compound & case & method & remark & log10 of the rate of passing over the activation barrier in s⁻¹ per available site, gas reactant at 1 Torr, 150 °C & log10 of the rate of passing over the activation barrier in s⁻¹ per available site, gas reactant at 1 Torr, 250 °C & log10 of the rate of passing over the activation barrier in s⁻¹ per available site, gas reactant at 1 Torr, 350 °C \\
\hline
F-covered α-cristobalite SiO$_{2}$(101), 4.9 F per nm² & ligand transfer F* + SOCl2 → Cl* + SOFCl, which hands Cl to a top Si atom (originally bonded to 3 O and 1 F), 1.63 nm² cell & transition-state theory on RPBE//r²SCAN+rVV10 & r2SCAN+rVV10 missed its lab check on barriers & -32.7 & -26.3 & -21.9 \\